Simulation summary

MACE-MPA-0 (machine-learned potential) gives K4Na4O2ICl3 in Amm2 a highest phonon frequency at q = 0 for the cell used in the calculation of 426.7 cm-1.
PET-OMat-S (machine-learned potential) gives Al2PSb in R3m, No. 160 a highest phonon frequency at q = 0 for the cell used in the calculation of 405.1 cm-1.